Computed values

Crystal & Symmetry & System & Functional & Remark & Result \\
\hline
amorphous Si3N4 with 4.3 NH2 and 4.3 NH per nm² & - & reaction N-H* + HfCl4 → N-HfCl3* + HCl at a full inhibitor layer of butylamine (bound by BuNH2 → C4H11N*; 1.7 per nm²), 1.16 nm² cell & HSE06-D3(BJ)//r2SCAN+rVV10 & not checked against measurements; its edge-sharing tetrahedra may be unusually reactive; one patch of a glass that a learned potential made; the slab has a lower form & energy of the separated products relative to the separated reactants -1.43 eV \\
cubic platinum dialuminide & Fm3̄m & substitutional Cl on the Pt site & r2SCAN & - & Ω_rel (supercell size: 192 sites) 14.6 Å3; nearest defect atom–Al distance 2.87 Å; Bader charge on the Cl point-defect atom -1.05 e \\
reaction RhCp(CO)* → Rh(Cp)* + CO* on Si-terminated MnP-type RhSi(011) (axes b < a < c) & - & - & harmonic transition-state theory on r2SCAN+rVV10//rev-vdW-DF2 & the same calculation in rev-vdW-DF2 missed its lab check on barriers & lg(k_fwd/s⁻¹) at 200 °C 12.2; lg(k_fwd/s⁻¹) at 300 °C 12.3; lg(k_fwd/s⁻¹) at 400 °C 12.4; log10 k_b (s⁻¹ per site, unit coverages) at 300 °C 11.6 \\
the reaction Ir(acac)2* + O* → Ir(acac)* + CH3C(O)2CHC(CH3)O* on Ir(211) & - & acac: acetylacetonate & RPBE//rev-vdW-DF2 & this method puts whole depositions too far uphill & surface reaction energy ΔE, each adsorbate in its own cell 0.60 eV \\
α-quartz SiO2(0001) with 9.7 geminal silanols per nm² & - & ordered monolayer of the aminosilane C15H35NSi (O-H* + R-SiMe2(NMe2) → O-SiMe2R* + HNMe2, R = undecyl), 3.25 molecules per nm², 2 per cell & rev-vdW-DF2 & - & number of gauche dihedrals in the tail chains 0 per cell; number of adsorbate–surface bonds averaged over the molecules 1 per molecule; average adsorbate–substrate bond length d(Si–O) 1.69 Å \\
amorphous In-Ga-Zn-O (In:Ga:Zn = 3:1:1) & - & O atom (bonded to 4 In at 2.13 to 2.35 Å), defect-free quenched configuration #3 & HSE06 on r2SCAN geometries & such values missed their lab check; a learned potential made the glass & ¹⁷O quadrupole coupling constant (C_Q) 1.27 MHz \\
gas-phase dissociative ionization e⁻ + B(CH2Ph)Cl2 → BCl2 + CH2Ph⁺ + 2 e⁻ & - & - & PBE0-D3(BJ)//ωB97X-D3(BJ) & not checked against measurements & thermochemical threshold E_th(0 K) 11.08 eV \\
Sn(NMe2)4 adsorbed on amorphous HfO2 with 6.7 OH per nm² & - & undissociated, 0.84 molecules/nm² & rev-vdW-DF2//r2SCAN+rVV10 & not checked against measurements; one small patch, and a learned potential made the glass; at best metastable, as a reacted form is lower in r2SCAN+rVV10; a bond of the surface opens & energy of adsorption, negative when adsorption is favorable -1.61 eV \\
Ga–P bond cleavage in Ga(OH)₂(H₂O)-PH₂ (GaP cluster model) by acetic acid in aqueous solution & - & 3 added explicit waters, c(etchant) = 1 mol/L, via initial addition of the new group to the metal & ωB97M-V/SMD//B3LYP-D4 & this method missed its lab check; the change with temperature is unreliable; the metal has fewer neighbors than in many solids, so may react far more easily than its film; the metal may hold too few waters; ωB97M-V's barriers on metals are below measured ones & ΔG‡ at 80 °C (maximum rise in G from the reactants or any prior minimum) 74.6 kJ mol⁻¹; log10 of the pseudo-first-order Eyring rate constant per bond in s⁻¹ at 80 °C and 1 mol/L etchant 1.8 \\
heavily boron-doped 3C-SiC (F-43m, doping concentration 3.0×10²¹ cm⁻³, 6.25% C-site substitution) & - & neutral dopants on a regular lattice, r2SCAN cell of the dopant-free crystal, SOC off & r2SCAN & not checked against measurements; the mass is rough, as the band is strongly mixed & band velocity at E_F normalised to the undoped value after correction for band folding by the dopant array 1.01 \\
surface-fluorinated α-Al₂O₃(0001), 15.3 F nm⁻² & - & ligand transfer F* + CCl4 → Cl* + CFCl3, which hands Cl to a top Al atom (originally bonded to 3 O and 3 F), periodic surface cell, 1.37 nm² in area & RPBE//r2SCAN+rVV10 & r2SCAN+rVV10 missed its lab check on barriers; a lower path may exist; a surface atom is also pulled from its site; the product has a lower form & maximum energy climb along the path through desorption, from any state to a later one 2.45 eV \\
H₂S on the bare cobalt (0001) surface & - & undissociated, 1.19 molecules/nm² & rev-vdW-DF2 & the same calculation in r2SCAN+rVV10 missed its lab check; at best metastable, as a reacted form is lower in r2SCAN+rVV10 & energy of adsorption, negative when adsorption is favorable -0.80 eV \\
single Fe atom on free-standing ML h-BN with an N-rich 5-7 tilt grain boundary (N-N bonds, misorientation 21.8°) & - & as-landed position, atom supplied from below & r2SCAN+rVV10 & this method missed its lab check & h above the central plane of the sheet -2.01 Å \\
the reaction AlH3(N(CH3)3)* → AlH2(N(CH3)3)* + H* on Al-terminated γ-TiAl(110) & - & - & rev-vdW-DF2 & - & aluminum-hydrogen distance in the activated complex (bond being broken) 2.28 Å; abs(ν_imag) at the TS, rigid slab 478 1/cm; net adsorbate charge at the transition state from Bader analysis -1.54 e; ZPVE correction to the forward barrier height -0.07 eV \\
amorphous In-Ga-Zn oxide (In:Ga:Zn = 10:1:1) & - & Zn atom (neighbours O at 1.91, 1.96, 2.02 and 2.08 Å; nearest metal In at 3.06 Å; 2.66 Å from the defect) at interstitial H (charge +1; as a hydroxyl; nearest metals In at 2.5 Å, In at 2.7 Å, Zn at 2.7 Å, In at 2.9 Å and In at 3.1 Å) & LAK ΔSCF on r2SCAN geometries & not checked against measurements; a learned potential made the glass; without the cell's charged background, about 0.2 eV higher per unit of positive charge & ΔE_B(Zn 2p) with respect to the pristine-film Zn average 0.51 eV \\
NiAl(110) (clean surface) & - & surface Al atom (bonded to 6 Ni and 4 Al, and to I of the adsorbate; 0.1 Å below the adsorbate-free surface's top heavy atom; one of 4 alike) beside reacted SiI4 (split into Si (on Al and Ni) and 4 × I (on Al and Ni)), θ = 1.08 nm⁻² & r2SCAN on r2SCAN+rVV10 geometries & other products may be lower & ground-state QTAIM charge of Al 1.68 e; Bader atomic charge q(Al) in the core-hole final state, hole charge counted 0.05 e; CLS_max − CLS_min for Al 2p3/2 over like atoms (initial state) 0.21 eV \\